DFT results

Within GGA-PBEsol, tetragonal K₂NaLaF₆ [I4/m, No. 87] is found to have an electron effective mass of 0.56 m0.